First-principles data

a-InGaZnO (In:Ga:Zn = 4:2:3), In atom (bonded to 5 O at 2.07 to 2.20 Å), defect-free, quenched sample 6 | r2SCAN (remark: such values missed their lab check, which had only other elements; a learned potential made the glass) | quadrupole coupling C_Q of ¹¹⁵In: 244 MHz | field-gradient asymmetry η: 0.17
2 QL α-In2Se3 film (AcBbA BcCaB from bottom to top, four-coordinate sides face to face), at +1% biaxial strain, sites lettered from the bottom, anions in capitals | LDA (remark: not checked against measurements; a layer's own planes slip at some shifts, so it may keep its form only by symmetry) | valence band maximum relative to the vacuum above: -6.541 eV | conduction band minimum relative to the vacuum above: -6.084 eV
InGaZnO4 in the amorphous state, In atom (neighbours O at 2.03, 2.13, 2.17 and 2.22 Å; H at 1.78 Å; nearest metal Zn at 3.02 Å; 1.78 Å from the defect) at an O vacancy holding two H (charge +2; as one H on metal and a hydroxyl; the missing O was bonded to 3 In; nearest metals In at 2.0 Å, In at 2.1 Å, In at 2.3 Å, Zn at 3.1 Å and In at 3.2 Å) | HSE06 on r²SCAN geometries (remark: such values missed their lab check, which had only other elements; a learned potential made the glass) | quadrupole coupling C_Q of ¹¹⁵In: 433 MHz | field-gradient asymmetry η: 0.83
SiCl4_ads → SiCl3_ads + Cl_ads on silicon-terminated NbSi2(10-12) | rev-vdW-DF2 | Si-Cl distance in the transition state (breaking bond): 2.17 Å | magnitude of the transition state's imaginary frequency (rigid slab): 85 cm-1 | net Bader charge on the adsorbate in the transition state: -0.28 e | zero-point correction to the forward barrier: -0.02 eV
dissociation of SiBr2I into SiBrI and Br in the gas phase | CCSD(T)//ωB97X-D3(BJ) (remark: not checked against measurements) | bond dissociation energy at 0 K: 2.16 eV
diamond cubic Si (Fd-3m), interstitial Rh, in its lowest form at each charge | HSE06 (remark: it may have changed its form) | transition level above the valence band top at -2% biaxial strain in the (001) plane in the most favourable orientation (0/-1): 0.562 eV
Mo(110) (clean surface), reaction MoOCl4 → MoCl4* + O* at a full inhibitor layer of 3-hexyne (bound by hexyne → C6H9* + ½ H2; 3.3 per nm²), 1.54 nm² cell, gas at 10 Pa | transition-state theory on rev-vdW-DF2//r²SCAN+rVV10 (remark: not checked against measurements; from a constrained structure, not a true saddle; with estimated vibrations) | log10 of the reverse rate constant in s⁻¹ (400 °C): 10.4
gaseous AsO2H⁻, doublet, anion of: hydridodioxoarsenic | ωB97X-D3(BJ) | harmonic wavenumber (mode 1 of 6 in ascending order): 312 cm-1 | harmonic wavenumber (mode 2 of 6 in ascending order): 632 cm-1 | harmonic wavenumber (mode 3 of 6 in ascending order): 794 cm-1 | harmonic wavenumber (mode 4 of 6 in ascending order): 866 cm-1 | harmonic wavenumber (mode 5 of 6 in ascending order): 904 cm-1 | harmonic wavenumber (mode 6 of 6 in ascending order): 1891 cm-1
c-Si (Fd-3m) at a substitutional Bi doping level of 3.9×10²⁰ cm⁻³ (atomic fraction 0.781%), periodic array of neutral dopants, at the undoped r2SCAN lattice, no spin-orbit coupling | LAK on r²SCAN geometries (remark: the same calculation in HSE06 missed its lab check) | optical effective mass (undoped host with as many electrons in rigid bands): 0.341 m_e | unscreened plasma energy (undoped host with as many electrons in rigid bands): 1.25 eV
a-HfO2 slab with 6.7 surface OH per nm², reaction O-H* + Hf(MeCp)2Me(OMe) → O-Hf(MeCp)2(OMe)* + CH4 (Hf(MeCp)2Me(OMe) = methoxo(methyl)bis(methylcyclopentadienyl)hafnium), 1.19 nm² cell | r²SCAN+rVV10 (remark: one patch of a glass that a learned potential made) | Bader charge of the reacting O atom at the transition state: -1.30 e | Bader charge of the reacting H atom at the transition state: 0.48 e | Bader charge of the reacting Hf atom at the transition state: 2.37 e | Bader charge of the reacting C atom at the transition state: -0.43 e
α-cristobalite SiO2(101) with 4.9 single Si-OH groups per nm², etch step (*O)2SiF2 + HF(g) → (*O)SiF3 + *OH (HF breaking the Si-O back bond; once the site has reacted with 1 HF), 1.63 nm² cell | transition-state theory on ωB97M-V//r²SCAN+rVV10 (remark: r2SCAN+rVV10 missed its lab check on barriers; a higher saddle may lie on the way) | log10 of the rate of crossing the barrier in s⁻¹ (from the gas at 1 Torr, per free site, 25 °C): -12.2 | log10 of the rate of crossing the barrier in s⁻¹ (from the gas at 1 Torr, per free site, 250 °C): -6.3 | log10 of the rate of crossing the barrier in s⁻¹ (from the gas at 1 Torr, per free site, 600 °C): -3.0 | log10 of the rate constant of crossing the barrier in s⁻¹ (from the adsorbed state, 25 °C): -11.0 | log10 of the rate constant of crossing the barrier in s⁻¹ (from the adsorbed state, 250 °C): -1.2 | log10 of the rate constant of crossing the barrier in s⁻¹ (from the adsorbed state, 600 °C): 4.0
the gas-phase dissociative ionization e⁻ + BOF → BO⁺ + F + 2 e⁻ | r²SCAN-D4//ωB97X-D3(BJ) (remark: not checked against measurements) | thermochemical threshold energy at 0 K: 20.04 eV
a-Al2O3 slab with 7.2 surface OH per nm², reaction [C2H3O2]* + Mo(MeCp)(CO)2(NO) → [C2H3O2]Mo(MeCp)(CO)(NO)* + CO (Mo(MeCp)(CO)2(NO) = dicarbonyl(methylcyclopentadienyl)(nitrosyl)molybdenum) at a full inhibitor layer of acetic acid (bound by AcOH + OH* → C2H3O2* + H2O; 5.4 per nm²), 1.11 nm² cell | rev-vdW-DF2//r²SCAN+rVV10 (remark: not checked against measurements; from a constrained structure, not a true saddle; one patch of a glass that a learned potential made; the reference layer relaxed to a lower form; the slab has a lower form) | transition-state energy (relative to the separated reactants): 1.09 eV | activation barrier (from the adsorbed state): 1.62 eV
NiAl (CsCl prototype), Σ3 (112)[1-10] symmetric tilt GB, H interstitial, one solute atom per 0.80 nm² | RPBE (remark: not checked against measurements) | Rice-Wang change in the work of separation per solute atom (negative if embrittling) (solute left where the cleavage finds it): -0.71 eV
gaseous PH2(NEt2), name: (diethylamino)phosphine | ωB97X-D3(BJ) | zero-point energy: 4.320 eV
reactant complex of the gas-phase ligand exchange SiH3N(CH3)2 + AlH(CH3)2 → SiH4 + Al(N(CH3)2)(CH3)2, singlet | ωB97X-D3(BJ) | Si-N distance (bond that the reaction breaks): 1.79 Å | Si-N Mayer bond order (bond that the reaction breaks): 0.88 | Al-H distance (bond that the reaction breaks): 1.62 Å | Al-H Mayer bond order (bond that the reaction breaks): 0.90 | Si-H distance (bond that the reaction forms): 2.80 Å | Si-H Mayer bond order (bond that the reaction forms): 0.05
MgSiO3 in the amorphous state, reaction Si-O + HF → Si-F + H-O of one molecule with one Si-O bond, at one 1.61 Å bond picked as typical, with the attacked Si bonded to 4 O, and the leaving O to 2 Si and 1 Mg at angles of 126° and 130° to the bond, in the product | r²SCAN+rVV10 (remark: a learned potential made the glass; other bonds change too; the attacked bond doesn't fully break) | Bader charge of the attacked Si: 3.28 e | Bader charge of the leaving O: -1.49 e | Bader charge of the molecule's F: -0.87 e | Bader charge of the transferred H: 0.65 e
TiN (Fm-3m), B step (close-packed, with a triangular microfacet) on the N-ended (111) surface, unreconstructed, one layer high, from the vicinal (332) surface with terraces 13.8 Å wide, lowest-energy edge termination in PBEsol at midway chemical potentials, whose least coordinated atom is N with 3 neighbours, with 0.67 fewer N atoms per period than the crystal and its terraces would have | LDA on rescaled PBEsol geometries (remark: the same calculation in r2SCAN+rVV10 missed its lab check; the unreconstructed terrace may be unstable against steps) | step formation energy per period (chemical potentials midway between the pure elements' limits): -756 meV | step formation energy per length (chemical potentials midway between the pure elements' limits): -255.8 meV/Å | step formation energy per period (Ti-rich, at pure Ti's chemical potential): -2209 meV | step formation energy per period (N-rich, at pure N's chemical potential): 696 meV
polar orthorhombic (Pca21) ZrO2 with Sc on 12.5% of the cation sites and Ta on 12.5% of the cation sites, stress-free, one quasi-random Zr24Sc4Ta4O64 cell, uniform polarization reversal with oxygen crossing the cation planes, through Pbcm | LDA (remark: not checked against measurements) | switching barrier: 126.9 meV per formula unit | energy of the reversed state relative to the start, with the dopants left in place: 0.2 meV per formula unit | spontaneous polarization (half the charge switched along c): 66.6 μC/cm²
monoclinic ZrO2 (P21/c), Ru on Zr's site, in its lowest form at each charge | HSE06 (remark: the supercell may bias an open shell's anisotropy; not checked against measurements) | slope of the formation energy with tensile biaxial strain in the (001) plane (charge +1, Fermi level at the valence band top): 171 meV/% | slope of the formation energy with tensile strain under uniaxial stress along [100] (charge +1, Fermi level at the valence band top): 49 meV/%
gas-phase reaction W(OH)6 → W(OH)5 + OH | a collision-limit estimate on r²SCAN-D4//PBE0-D3(BJ) (remark: not checked against measurements) | log10 of an upper bound on the high-pressure rate constant in s⁻¹ (200 °C): -19.0 | log10 of an upper bound on the high-pressure rate constant in s⁻¹ (300 °C): -12.4 | log10 of an upper bound on the high-pressure rate constant in s⁻¹ (400 °C): -7.9
amorphous HfO2 MIM capacitor with W(110) electrodes, model's 6 O atoms bonded to two Hf and two W in the amorphous HfO2 in a stack | PBEsol on r²SCAN geometries (remark: atoms' shifts narrowly missed their lab check; one small model of the interface; the stack has a lower, rebuilt form; the shift's zero is unsure by a few tenths of an eV) | mean initial-state O 1s binding-energy shift (relative to the mean line 3 to 5.5 Å from the metal in the amorphous HfO2): 0.68 eV | lowest initial-state O 1s binding-energy shift (relative to the mean line 3 to 5.5 Å from the metal in the amorphous HfO2): 0.42 eV | highest initial-state O 1s binding-energy shift (relative to the mean line 3 to 5.5 Å from the metal in the amorphous HfO2): 0.79 eV
isolated Cl atom on a suspended pristine bilayer of hexagonal SiO2, at its deepest site | HSE06-D3(BJ) on r²SCAN+rVV10 geometries | net spin moment: 1 μB | calculated gap between the filled and empty levels at Γ (in a periodic sheet of 84 atoms): 1.84 eV
reaction WCl5(g) + 9 SiH3Cl(g) → WSi2(s) + 7 SiCl2(g) + 27/2 H2(g) | RPBE//rev-vdW-DF2 (remark: this method missed its lab check, putting depositions too far uphill) | electronic reaction energy: 5.17 eV | reaction free energy with each gas at 1 bar (200 °C): -1.68 eV | reaction free energy with each gas at 1 bar (300 °C): -2.94 eV | reaction free energy with each gas at 1 bar (400 °C): -4.22 eV
MoP (P-6m2), free-standing 1.75 nm thick (0001) film, 11 atomic layers, both faces P-terminated | r2SCAN | relaxed interlayer spacing (layers 1 and 2 from the top): 1.559 Å | relaxed interlayer spacing (layers 2 and 3 from the top): 1.630 Å | relaxed interlayer spacing (layers 3 and 4 from the top): 1.574 Å
bare rutile TiO2(110), etch step *OH + *OH → *O + H2O(g) (H2O forming from OH and a neighbouring OH; once the site has reacted with 2 HBr), 1.15 nm² cell | HSE06-D3(BJ)//r²SCAN+rVV10 (remark: not checked against measurements; a better way to the gas may need less; sensitive to the slab's thickness) | desorption energy of the gaseous product: 1.69 eV
gaseous TaMe5, name: pentamethyltantalum | binary-encounter-Bethe (BEB) theory on Hartree-Fock orbitals with an ωB97M-V threshold (remark: not checked against measurements; Hartree-Fock's electronic state may differ from DFT's) | peak total electron-impact ionization cross section: 20.6 Å² | electron energy at the peak of the ionization cross section: 70 eV
β-silicon nitride, carbon replacing silicon (CSi), charge +1, spin 1/2, about Cs symmetry, nucleus: N with 3 Si at 1.73 Å, 2.8 Å from the atom with the most spin, mean of 2 alike | PBEsol on HSE06 geometries | isotropic ¹⁴N hyperfine coupling a: 0.56 MHz | axial ¹⁴N hyperfine coupling b (A∥ = a + 2b): 1.27 MHz | quadrupole coupling eQVzz/h of ¹⁴N: -2.12 MHz | net spin on the atom (in its Voronoi cell): 0.020 electrons
atomic titanium adsorbed on the silicon-terminated (111) surface of C54-phase TiSi2 precovered with 8.8 silicon atoms per square nanometer, 1.36 nm² cell | rev-vdW-DF2 | net Bader charge on the adsorbate: 1.08 e | work function change on adsorption: -0.26 eV | highest harmonic wavenumber of the adsorbate: 290 cm-1
gas-phase DI channel e⁻ + WHCl2 → 2e⁻ + WCl2⁺ + H | ωB97M-V//ωB97X-D3(BJ) (remark: not checked against measurements) | thermochemical threshold energy at 0 K: 11.04 eV
dissociative ionization of gaseous ScOF into ScO + F⁺ + 2 e⁻ by electron impact | CCSD(T)//ωB97X-D3(BJ) (remark: not checked against measurements) | thermochemical threshold energy at 0 K: 23.37 eV
MoO2Br2 on Si-terminated tetragonal MoSi2(112) with 12.1 preadsorbed O atoms per nm², 1.24 nm² cell | r²SCAN+rVV10//rev-vdW-DF2 (remark: the same calculation in rev-vdW-DF2 missed its lab check on clean surfaces; the surface itself rearranges; the layer rearranges into a higher form than its reference, and a lower one may exist; it may split as it lands; the layer has a lower arrangement that the search missed; may include a further rebuilding of the surface) | adsorption energy (negative if bound): -2.23 eV